Computed values

clean (100) surface of TiN, MoCl5 adsorbed on a full inhibitor layer of butylamine (bound by BuNH2 → C4H10N* + ½ H2; 5.6 per nm²), less one molecule per cell,, 1.78 nm² supercell / r²SCAN+rVV10 / closest approach of the molecule's Mo to any inhibitor N atom: 2.32 Å / shortest adsorbate–surface Cl–Ti distance (Cl of the adsorbate, Ti of the surface): 2.46 Å / height of the precursor Mo atom above the topmost heavy atom of the undisturbed layer: -2.8 Å / net Bader charge of the adsorbed molecule: -1.44 e
aminated monoclinic HfO₂(001) surface with 3.8 NH₂ and 3.8 OH groups per nm² (all in bridging sites), reaction N-H* + MoO2Cl2 → N-MoO2Cl* + HCl at a full inhibitor layer of aniline (bound by aniline + NH2* → C6H6N* + NH3; 3.8 per nm²), less one molecule per cell,, 1.06 nm² supercell / r²SCAN+rVV10 (remark: not checked against measurements; the slab has a lower form) / reaction energy from the separated reactants to the adsorbed products: -1.14 eV / ΔEr for non-interacting reactants going to non-interacting products: -0.44 eV
OH-terminated a-MoO₃ (4.1 OH/nm²) as a model for molybdenum native oxide, reaction [C4H12NSi]* + Ru(tmm)(CO)3 → [C4H12NSi]Ru(tmm)(CO)2* + CO (Ru(tmm)(CO)3 = tricarbonyl(trimethylenemethane)ruthenium) at a full inhibitor layer of bis(dimethylamino)dimethylsilane (bound by SiMe2(NMe2)2 + H* → SiC4H12N* + C2H7N; 2.0 per nm²), 1.46 nm² supercell / r²SCAN+rVV10 (remark: not checked against measurements; one patch of a glass that a learned potential made) / reaction energy from the separated reactants to the adsorbed products: 0.46 eV / ΔEr for non-interacting reactants going to non-interacting products: 0.66 eV
a-SiO₂ with a surface OH coverage of 4.1 per nm², reaction Mo(CO)6 → Mo(CO)5* + CO at a full inhibitor layer of (dimethylamino)dimethyl(octyl)silane (bound by SiMe2(nOct)(NMe2) + H* → SiC10H23* + C2H7N; 2.8 per nm²), less one molecule per cell,, cell footprint 1.45 nm², gas pressure set to 10 Pa / transition-state theory on r²SCAN+rVV10 (remark: not checked against measurements; one patch of a glass that a learned potential made; the reference layer relaxed to a lower form; the slab has a lower form; with estimated vibrations) / log10 of the net rate per site in s⁻¹ at 150 °C, ignoring competing reactions: -13.1 / log10 of the net rate per site in s⁻¹ at 250 °C, ignoring competing reactions: -10.7 / log10 of the net rate per site in s⁻¹ at 350 °C, ignoring competing reactions: -9.1
model ruthenium native oxide, disordered RuO₂ on Ru(0001), OH density 3.8 per nm², reaction C2H3O2* + H2O → AcOH + OH* at a full inhibitor layer of acetic acid (bound by AcOH + OH* → C2H3O2* + H2O; 3.8 per nm²), cell footprint 1.57 nm², gas pressure set to 10 Pa / transition-state theory on optB88-vdW//r²SCAN+rVV10 (remark: r2SCAN+rVV10 missed its lab check on layers' densities and losses; a structure isn't fully relaxed; its electronic state is in doubt; one patch of a glass that a learned potential made; other bonds change too; the loss may only thin the layer; with estimated vibrations) / log10 of the net rate per site in s⁻¹ at 150 °C, ignoring competing reactions: -6.3 / log10 of the net rate per site in s⁻¹ at 250 °C, ignoring competing reactions: -3.5 / log10 of the net rate per site in s⁻¹ at 350 °C, ignoring competing reactions: -2.0 / log10 of the net rate per site in s⁻¹ at 450 °C, ignoring competing reactions: -0.9
clean Mo(110), reaction MoF6 → MoF5* + F* at a full inhibitor layer of butylphosphonic acid (bound by BuPO3H2 → PC4H10O3* + ½ H2; 5.9 per nm²), cell footprint 1.54 nm², gas pressure set to 10 Pa / transition-state theory on r²SCAN+rVV10 (remark: not checked against measurements; a structure isn't fully relaxed; each molecule is taken to wait as the bound ion; from a constrained structure, not a true saddle; its electronic state is in doubt; the adsorbed precursor is ionized, so this holds only at about one per cell; the inhibitors move aside, over an unknown barrier; with estimated vibrations) / log10 of the attempt frequency for reaction from the adsorbed state in s⁻¹ at 400 °C: 12.3 / common logarithm of the forward reaction rate coefficient (per second, from the adsorbed state) at 400 °C: -28.9
clean Ru(0001), reaction C2F3O2* + H2O → CF3COOH + OH* at a full inhibitor layer of CF3COOH (bound by CF3COOH → C2O2F3* + ½ H2; 6.3 per nm²), cell footprint 1.57 nm², gas pressure set to 10 Pa / transition-state theory on rev-vdW-DF2//r²SCAN+rVV10 (remark: r2SCAN+rVV10 missed its lab check on layers' densities and losses) / activation energy of the reaction from the adsorbed state, from the local Arrhenius slope at 250 °C: 1.10 eV / common logarithm of the forward reaction rate coefficient (per second, from the adsorbed state) at 250 °C: 2.4 / log kb (base 10, backward reaction, s⁻¹) at 250 °C: 11.6 / log10 of the reactive sticking coefficient at 250 °C: -5.7
amorphous WO3 with 4.1 OH per nm² (a model of tungsten's native oxide), carrying the product of O-H* + Mo(cht)(CO)3 → O-Mo(CO)3(cht·H)*, reaction Mo(CO)3(cht·H)* + H2 → Mo(CO)2(cht·H)(H2)* + CO, cell footprint 1.46 nm², gas pressure set to 10 Pa / transition-state theory on optB88-vdW//r²SCAN+rVV10 (remark: not checked against measurements; one patch of a glass that a learned potential made; the precursor's own reaction is doubtful; with estimated vibrations) / log10 of the net rate per site in s⁻¹ at 150 °C, ignoring competing reactions: -11.7 / log10 of the net rate per site in s⁻¹ at 250 °C, ignoring competing reactions: -8.6 / log10 of the net rate per site in s⁻¹ at 350 °C, ignoring competing reactions: -6.5 / log10 of the net rate per site in s⁻¹ at 450 °C, ignoring competing reactions: -5.0
hydroxylated ZrO₂(1̄11) in the monoclinic phase, with 4.5 bridging OH/nm², reaction O-[C3H9Si]* + HfCl4 → O-HfCl3* + [C3H9Si]Cl at a full inhibitor layer of (dimethylamino)trimethylsilane (bound by SiMe3(NMe2) + H* → SiC3H9* + C2H7N; 3.0 per nm²), cell footprint 1.33 nm², gas pressure set to 10 Pa / transition-state theory on rev-vdW-DF2//r²SCAN+rVV10 (remark: not checked against measurements; from a constrained structure, not a true saddle; the top may be a constrained point on the way into the layer; with estimated vibrations) / log10 of the net rate per site in s⁻¹ at 150 °C, ignoring competing reactions: -11.2 / log10 of the net rate per site in s⁻¹ at 250 °C, ignoring competing reactions: -9.5 / log10 of the net rate per site in s⁻¹ at 350 °C, ignoring competing reactions: -8.2
a-Si₃N₄ surface bearing 4.3 NH₂ groups and 4.3 NH groups per nm², tris(acetylacetonato)rhodium adsorbed, cell footprint 2.33 nm², gas pressure set to 10 Pa / transition-state theory on r²SCAN+rVV10 (remark: not checked against measurements; one patch of a glass that a learned potential made; the slab has a lower form) / log10 θeq of the intact molecule at 250 °C, neglecting reactions: -5.7
a-Al₂O₃ with a surface OH coverage of 7.2 per nm², reaction [C6H5N]H* + InMe3 → [C6H5N]InMe2* + CH4 (InMe3 = trimethylindium) at a full inhibitor layer of aniline (bound by aniline + OH* → C6H6N* + H2O; 4.5 per nm²), less one molecule per cell,, 1.11 nm² supercell / r²SCAN+rVV10 (remark: not checked against measurements; one patch of a glass that a learned potential made; the slab has a lower form) / energy of the transition state with respect to the separated reactants: 0.34 eV / barrier height measured from the adsorbed state: 1.55 eV / reaction energy from the separated reactants to the adsorbed products: -0.97 eV / ΔEr for non-interacting reactants going to non-interacting products: -1.07 eV
bare cubic TaN(100), distorted, bis(acetylacetonato)dioxomolybdenum adsorbed, 1.54 nm² supercell / optB88-vdW//r²SCAN+rVV10 (remark: not checked against measurements; a structure isn't fully relaxed; crowded by its periodic images; its electronic state is in doubt; the adsorbed molecule has a nearly broken bond; the ideal slab's distortion is peculiar to this cell) / adsorption energy of the intact molecule, negative when bound: -7.49 eV
clean Cu(100), reaction Ru(EtCp)2 → C14H17Ru* + H* (by C-H scission; Ru(EtCp)2 = bis(ethylcyclopentadienyl)ruthenium) at a full inhibitor layer of (dimethylamino)trimethylsilane (bound by SiMe3(NMe2) → SiC5H14N* + ½ H2; 2.0 per nm²), less one molecule per cell,, cell footprint 1.01 nm², gas pressure set to 10 Pa / transition-state theory on r²SCAN+rVV10 (remark: not checked against measurements; crowded by its periodic images; with estimated vibrations) / activation energy of the reaction from the adsorbed state, from the local Arrhenius slope at 250 °C: 0.92 eV / log10 of the attempt frequency for reaction from the adsorbed state in s⁻¹ at 250 °C: 13.7 / common logarithm of the forward reaction rate coefficient (per second, from the adsorbed state) at 250 °C: 4.8
bare C54-TiSi2(001), reaction Ru(acac)3 → C15H20O6Ru* + H* (by C-H scission; Ru(acac)3 = tris(acetylacetonato)ruthenium), 1.57 nm² cell / RPBE//r²SCAN+rVV10 (remark: r2SCAN+rVV10 missed its lab check on barriers; crowded by its periodic images; other bonds change too; the slab has a lower form) / energy of the transition state with respect to the separated reactants: -1.76 eV
wurtzite CoO(0001) with 5.7 bridging OH per nm² (a model of cobalt's native oxide), carrying the product of O-H* + Mo(NMe2)4 → O-Mo(NMe2)3* + HNMe2, H2 adsorbed, cell footprint 1.40 nm², gas pressure set to 10 Pa / transition-state theory on optB88-vdW//r²SCAN+rVV10 (remark: not checked against measurements; the precursor's own reaction is doubtful; the reference surface relaxed to a lower form; this method nearly closes the oxide's gap) / log10 θeq of the intact molecule at 250 °C, neglecting reactions: -7.9
clean W(110), reaction [C5H7O2]* + WF6 → F* + [C5H7O2]WF5* at a full inhibitor layer of acetylacetone (enol) (bound by Hacac → C5H7O2* + ½ H2; 2.7 per nm²), cell footprint 1.48 nm², gas pressure set to 10 Pa / transition-state theory on r²SCAN+rVV10 (remark: not checked against measurements; with estimated vibrations) / log kb (base 10, backward reaction, s⁻¹) at 400 °C: 6.2